[rev-vdW-DF2] Ru(10-10) with one Ru atom 3.0 Å below the surface replaced by Ti (remark: this method missed its lab check on pure metals): Ti_Ru defect formation energy with chemical potentials from solid Ti and solid Ru = -1.33 eV, energy of segregation from the corresponding site 4.6 Å deep to this site (negative if favorable) = -0.23 eV
[r2SCAN+rVV10 on rescaled rev-vdW-DF2 geometries] Si-terminated NbSi2(10-12) with one Si atom in the surface plane replaced by Cu (remark: the same calculation in rev-vdW-DF2 missed its lab check on pure metals; metastable, as the impurity lies lower away from the site): Cu_Si defect formation energy with chemical potentials from solid Cu and solid Si = 1.90 eV, energy of segregation from the corresponding site 4.1 Å deep to this site (negative if favorable) = 0.30 eV